Calculated properties

formula; symmetry; system; functional; remark; ΔHf [eV per atom]
W2MoVS8; P3m1; -; LDA; doubtful: it includes the strain energy of another functional's geometry; -1.06
MgZn2Te3; Imm2; -; r2SCAN; -; -0.72
BiSbSe2Te; R3m; sheet, 1 layer; SCAN; doubtful: it includes the strain energy of another functional's geometry; -0.17
ordered LiGaSe1.5S0.5; Cm; -; PET-OMAD-S (machine-learned potential); -; -0.79
β-tin(IV) nitride; -; -; PBE; -; 0.33
ordered Ge0.5Si0.5O2; C2; -; SevenNet-l3i5+D3(BJ) (machine-learned potential); -; -2.22
ordered Hf0.5Zr0.5Se2; -; sheet; PET-MAD-S 1.6+D3(BJ) (machine-learned potential); -; -1.48
Hf2ZrSnO8; P1; -; r2SCAN; -; -3.36
Ba2SrPbF4Cl2I2; Pm; -; SevenNet-l3i5+D3(BJ) (machine-learned potential); -; -2.89
HfPtGe2; Pmn21; -; PBEsol; doubtful: it includes the strain energy of another functional's geometry; -0.53
GST-124; R3m; sheet, 1 layer; PET-OMAD-S (machine-learned potential); doubtful: it includes the strain energy of another functional's geometry; -0.08
Sc2MgO4; Fd-3m; -; PBEsol; -; -3.38